adsorbate-free C54-TiSi2(001) with respect to amorphous SiO2 with 4.1 surface OH groups/nm², initial uptake of (ethylcyclopentadienyl)(pyrrolyl)ruthenium with no inhibitor, p_precursor = 10 Pa
functional: transition-state theory on r²SCAN+rVV10 (no better than guessing on published processes)
remark: this method missed its lab check on sticking probabilities; first steps on ideal surfaces, not a film's selectivity; one patch of a glass that a learned potential made; the slab has a lower form; this approach missed its lab check on selectivity; uptake on SiO2 is rough; uptake on TiSi2(001) may be too high
log10 of the uptake rate on TiSi2(001) over that on SiO2 (250 °C): 5.8
log10 of the uptake rate on TiSi2(001) over that on SiO2 (350 °C): 4.9